* Hf1 O2 in Pca21, substitutional tungsten on the hafnium site (WHf), charge 0, spin 1, about C1 symmetry, nucleus: O with 1 W at 2.04 Å and 2 Hf at 2.13 to 2.14 Å, 2.04 Å from the atom with the most spin: r²SCAN on HSE06 geometries (remark: the electron may be partly the host's own; in a test radical the isotropic part was over 25% off the all-electron value) isotropic hyperfine parameter a for ¹⁷O -2.34 MHz, ¹⁷O dipolar hyperfine coupling T (A∥ = a_iso + 2T) 2.15 MHz
* gas-phase reaction GaH2F + H2 → GaH3 + HF: PBE0-D3(BJ)//ωB97X-D3(BJ) ΔH of reaction at 298 K 84.6 kJ/mol
* surface reaction CH2C(O)CHC(CH2)O_ads → CH2C(O)CHC(CH)O_ads + H_ads on RuAl(110), Al/Ru termination: harmonic transition-state theory on rev-vdW-DF2 (remark: this method missed its lab check on barriers) log10(kf/s⁻¹) at 200 °C 11.3, log10(kf/s⁻¹) at 300 °C 11.6, log10(kf/s⁻¹) at 400 °C 11.8, log10 of the reverse reaction rate per site in s⁻¹ at unit coverages and 300 °C 8.8
* zincblende BN, carbon–vacancy defect pair (CB–VN), charge +1, spin 1/2, about C3v symmetry, nucleus: C with 3 N at 1.47 Å, part of the defect and with the most spin: hybrid DFT (HSE06) ¹³C isotropic hyperfine parameter a_iso 399 MHz, dipolar ¹³C hyperfine coupling constant T (A∥ = a_iso + 2T) 63.1 MHz, Voronoi atomic spin population ρ 0.560 electrons, spin-up minus spin-down s occupation in the atom's PAW sphere 0.063 electrons, p-projected spin magnetization within the atom's PAW sphere 0.335 electrons
* ordered Hf0.5Zr0.5O2 in Pc, substitutional tantalum on the hafnium site (TaHf), polar orthorhombic phase, Hf and Zr in alternate (001) planes, charge 0, spin 1/2, about C1 symmetry, nucleus: Zr with 7 O at 2.04 to 2.26 Å, 3.46 Å from the atom with the most spin: r²SCAN on HSE06 geometries (remark: hardly checked against measurements for such a metal; the isotropic part is numerically unsure by about 3 MHz; the isotropic part lacks core polarization; in a test radical the isotropic part was over 25% off the all-electron value) ⁹¹Zr Fermi contact term A_iso -6.26 MHz
* theta-Al2O3, fluorine–magnesium defect pair (FO–MgAl), charge -1, spin 1/2, on the O site with 3 Al at a mean 1.83 Å and the Al site with 6 O at a mean 1.93 Å, about C1 symmetry, nucleus: Al with 4 O at 1.74 to 1.84 Å, 2.63 Å from the atom with the most spin: PBEsol on HSE06 geometries (remark: this charge is never the stable one; the isotropic part lacks core polarization) isotropic hyperfine parameter a for ²⁷Al 153 MHz, ²⁷Al anisotropic hyperfine constant b (A∥ = a + 2b) 10.6 MHz
* reaction HfHCpCl2* → HfHCpCl* + Cl* on Hf/N-terminated HfN(100): rev-vdW-DF2 (remark: this method puts whole depositions too far uphill) ΔrE for separately adsorbed species 0.18 eV
* an SnS-type monolayer of SnSiSSe (Si and Se above, Sn and S below), relaxed from a polar start: r²SCAN+rVV10 (remark: not checked against measurements; the polarization's branch is taken from another method; another form is lower than the polar one) in-plane 2D polarization 500 pC/m, effective charge per metal atom averaged over the polar displacement 4.3 e
* reaction Al(N(CH3)2)(MeCp)* → Al(MeCp)* + N(CH3)2* on Al-terminated D023-ZrAl3(110): rev-vdW-DF2 (remark: this method missed its lab check) reaction barrier measured from the adsorbed reactant 0.80 eV
* otherwise hydrogen-terminated Si(110) surface, gain peak (mostly the Si-H stretch of SiH3 bonded to Si) in the infrared difference spectrum (after less before, reacting groups only, field normal to the surface, 20 cm-1 line width) of the step Si2H6(g) → Si2H5* + H* (at two bonded surface atoms (bare Si and bare Ge)), lateral cell size 1.3 nm²: r²SCAN+rVV10 (remark: the product may have lower forms) vibrational frequency in the harmonic approximation 2193 cm-1
* amorphous In-Ga-Zn oxide (In:Ga:Zn = 1:3:6), O atom (bonded to 4 Zn; to 3 Zn without the defect; 2.59 Å from the defect) at interstitial H (charge -1; as H on metal; nearest metals Zn at 1.7 Å, Zn at 1.9 Å, Zn at 2.0 Å, Zn at 3.1 Å and Zn at 3.4 Å): DFT (r2SCAN) (remark: not checked against measurements; a learned potential made the glass; usually not the lowest form at this charge; includes a lasting rearrangement of the glass; without the cell's charged background, about 0.2 eV higher per unit of positive charge; with the core hole its sign may differ) initial-state oxygen 1s core-electron binding energy minus its mean value in the film without defects -0.58 eV, ΔEB(O 1s, initial state) with respect to the same site in the defect-free cell 0.26 eV
* the gas-phase abstraction W(CH3)6 + NH2 → W(CH2)(CH3)5 + NH3: ωB97X-D3(BJ) newly formed N–H bond distance in product 2 1.01 angstrom, Mayer bond order of the second product's new nitrogen–hydrogen bond 1.00, Hirshfeld charge on N in the second product -0.33 e
* Nb(CH3)3Cl2* → Nb(CH3)2Cl2* + CH3* on H-precovered, Si-terminated NbSi2(10-12) (9.8 H/nm²), simulation cell of 1.53 nm² in the surface plane: harmonic transition-state theory on RPBE//rev-vdW-DF2 (remark: the layer rearranges into a higher form than its reference, and a lower one may exist; may be too fast, as any rise to the separated fragments isn't counted; the reactant is unbound in this method, so this means little) log10(kf/s⁻¹) at 200 °C 12.1, log10(kf/s⁻¹) at 300 °C 12.3, log10(kf/s⁻¹) at 400 °C 12.5
* a-Ga-Zn-O (cation ratio Ga:Zn = 1:5), O atom (bonded to 4 Zn; 3.72 Å from the defect) at an O vacancy (charge +2; the missing O was bonded to 1 Ga and 3 Zn; nearest metals Zn at 2.2 Å, Zn at 2.4 Å, Zn at 2.8 Å, Ga at 2.9 Å and Ga at 3.1 Å): LAK on r²SCAN geometries (remark: such values missed their lab check; a learned potential made the glass; includes a lasting rearrangement of the glass) electric quadrupole coupling constant C_Q of the O-17 nucleus 1.25 MHz
* Ga1 N1, iron–sulfur defect pair (FeGa–SN), charge 0, spin 2, about Cs symmetry, nucleus: Fe with 3 N at 1.97 to 2.05 Å and 1 S at 2.29 Å, part of the defect and with the most spin: PBEsol on HSE06 geometries (remark: transition-metal guests' couplings missed their lab check; the orbital term is left out, and may be large) isotropic ⁵⁷Fe hyperfine coupling constant A_iso -5.11 MHz, axial component T of the ⁵⁷Fe hyperfine tensor (A∥ = a_iso + 2T) 4.93 MHz
* CCCHCHCC adsorbed on Si/Ti-terminated Ti5Si3(0001): r²SCAN+rVV10//rev-vdW-DF2 (remark: the same calculation in rev-vdW-DF2 missed its lab check; run without spin, with rev-vdW-DF2's change with spin added; the program warned about an electronic state) formation energy ΔEf with respect to gaseous CH4 and H2 7.45 eV
* Mo2C in Pbcn, Mg on Mo's site: PBEsol on r²SCAN geometries (remark: not checked against measurements) heat of solution of magnesium (references: bulk Mg and bulk Mo) 0.88 eV
* cyclohexa-1,3-diene on Ru(0001) pre-covered with CH2CHCH2 at 2.9 per nm², 1.02 nm² cell, chd: 1,3-cyclohexadiene: RPBE//rev-vdW-DF2 (remark: the same calculation in rev-vdW-DF2 missed its lab check on clean surfaces) binding energy to the surface (negative if bound) 0.71 eV, change in adsorption energy relative to the clean surface (positive = weaker binding) 1.43 eV
* β-Si3N4(0001) with 6.0 NH2 and 6.0 NH per nm², C atom (in a molecule with no bond to the surface; bonded to 3 H and N; one of 10 alike) of intact adsorbed Ta(NMe2)5, coverage 0.67 per nm²: HSE06 ΔSCF on r²SCAN+rVV10 geometries (remark: its lab check passed, but had no case like this) C 1s binding energy (referenced to the vacuum level of the adsorbate-free surface, calibrated to one measured line) 289.97 eV
* Al1 N1, sulfur–titanium defect pair (SN–TiAl), charge 0, spin 1, about C3v symmetry, nucleus: Al with 4 N at 1.89 to 1.93 Å, 4.35 Å from the atom with the most spin: hybrid DFT (HSE06) ²⁷Al quadrupolar coupling constant 3.55 MHz, EFG asymmetry (Vxx − Vyy)/Vzz 0.00, Voronoi atomic spin population ρ 0.004 electrons, spin-up minus spin-down s occupation in the atom's PAW sphere -0.001 electrons, integrated d spin density inside the atomic PAW sphere 0.001 electrons
* clean β-Mo2N-structure W2N(001), tetragonal phase, ordered monolayer of the amine C4H11N (R-NH2 → RNH2*, R = butyl), areal density 3.64 nm⁻², 2-molecule supercell: r²SCAN+rVV10 on rev-vdW-DF2 geometries (remark: not checked against measurements; the uncoated surface has a lower, rebuilt form) reaction energy per molecule relative to the uncoated surface and gas-phase molecules (negative = favorable) -1.71 eV
* the gas-phase protolysis Ti(NH2)3F + NH3 → Ti(NH2)4 + HF: transition-state theory with Eckart tunneling on ωB97M-V//ωB97X-D3(BJ) (remark: this method missed its lab check on rates) log10 of the high-pressure-limit rate constant (cm³ molecule⁻¹ s⁻¹) at 100 °C -25.7, log10 of the high-pressure-limit rate constant (cm³ molecule⁻¹ s⁻¹) at 200 °C -22.4, log10 of the high-pressure-limit rate constant (cm³ molecule⁻¹ s⁻¹) at 300 °C -20.7, log10 of the high-pressure-limit rate constant (cm³ molecule⁻¹ s⁻¹) at 400 °C -19.5
* Si–N bond cleavage by H3PO4 together with H3O⁺ in the silicon nitride cluster model SiH(OH)2-NHSiH3 in aqueous solution, explicit solvation by 3 extra waters, 1 molar etchant in preassociated form, associative channel: ωB97M-V/C-PCM//B3LYP-D4 (remark: this method missed its lab check; the change with temperature is unreliable; ωB97M-V's Si-N barriers are far below those from measured etch rates) log10 of the reaction rate per bond in 1/s from the Eyring equation at 80 °C with the preassociated etchant complex at 1 M 8.1, log10 of the reaction rate per bond in 1/s from the Eyring equation at 160 °C with the preassociated etchant complex at 1 M 7.2
* layered hexagonal (held flat) GaN with Mg on 25% of the cation sites and Ge on 25% of the cation sites, stress-free, one quasi-random Ga24Mg12Ge12N48 cell: r²SCAN+rVV10 mean Ga charge state from Bader partitioning, positive for electron loss 1.70 e, mean Mg charge state from Bader partitioning, positive for electron loss 1.71 e, mean Ge charge state from Bader partitioning, positive for electron loss 2.08 e, mean N charge state from Bader partitioning, positive for electron loss -1.80 e
* α-quartz SiO2 in P3221, carbon–sodium defect pair (C_O–Na_i), q = 0, S = 1/2, approximately C1 symmetry: r²SCAN on HSE06 geometries total spin population on the C atoms 0.81 electrons, total spin population on the Na atoms 0.00 electrons, total spin population on the O atoms 0.15 electrons, total spin population on the Si atoms 0.04 electrons
* bixbyite In2O3 in Ia-3, carbon–hydrogen defect pair (C_O–H_i), charge 0, spin 1/2, about C1 symmetry, nucleus: In with 5 O at 2.14 to 2.22 Å and 1 C at 2.40 Å, 2.4 Å from the atom with the most spin: r²SCAN on HSE06 geometries (remark: this charge is never the stable one; the isotropic part lacks core polarization) Fermi contact hyperfine parameter a of ¹¹⁵In -59.8 MHz, ¹¹⁵In dipolar hyperfine coupling T (A∥ = A_iso + 2T) 7.23 MHz
* C substituting for O together with added F near the amorphous SiO2/amorphous InGaZnO4 interface (structural model 2), 3.7 angstroms inside the InGaZnO4 (amorphous) from interface 1: HISS (remark: one site in one model; one charge is only metastable; the glass itself may hold the carrier; includes a wider rearrangement of the stack; an unsure charge correction; the same calculation in HSE06 missed its lab check) +3/+1 trap level above the valence band edge of amorphous InGaZnO4 3.70 eV
* reaction Ni(dmap)2* → Ni(CH3N(CH3)CH2C(CH3)O)(dmap)* + H* on Al/Ni-terminated NiAl(110) precovered with 1.8 dmap per nm², 1.64 nm² cell, dmap: 1-dimethylamino-2-propoxide: r²SCAN+rVV10//rev-vdW-DF2 (remark: the same calculation in rev-vdW-DF2 missed its lab check on clean surfaces' barriers; the barrier may be too high, as the path starts above the reactants' lowest state; the layer rearranges into a higher form than its reference, and a lower one may exist; the search may have missed a lower arrangement of the layer) reaction barrier measured from the adsorbed reactant 1.63 eV, ETS − E(gas-phase reactant) 0.77 eV
* zinc-blende InP in F-43m, N on P's site next to interstitial H, charge 0, C3v symmetry, local vibrational mode: the 3rd highest of 4, 2-fold degenerate: PBEsol at r²SCAN's lattice vibrational wavenumber in the harmonic approximation using a cell with 64 sites and a single k point 418 cm-1
* adsorbate-free Ir(111) surface, ordered monolayer of the phosphonic acid C2H7O3P (R-PO(OH)2 → RPO3H* + ½ H2, R = ethyl), areal density 4.49 nm⁻², 2-molecule supercell: BEEF-vdW on rev-vdW-DF2 geometries (remark: not checked against measurements; a thicker slab probably binds a little more strongly) reaction energy per molecule relative to the uncoated surface and gas-phase molecules (negative = favorable) -0.84 eV
* H interstitial near the interfaces of ZrO2 on SiO2 on Si(001), 2.4 Å into amorphous ZrO2 from interface 2, the first SiO2/ZrO2 interface, bonded to 1 O at charge +1 and to 2 Zr at charge -1: HISS (remark: one site in one model; one charge is only metastable; the H stays a proton, with its electrons on the stack's own atoms; not converged with the cell's size; the same calculation in HSE06 missed its lab check) trap energy ET − EV for the +1/0 transition, referenced to the Si valence band 1.45 eV
* Al3 Os2 in I4/mmm, freestanding 2.2-nm-thick (110)-oriented thin film, 10-layer slab: RPBE on rescaled r²SCAN geometries density of states at the Fermi level 0.566 states/(eV atom)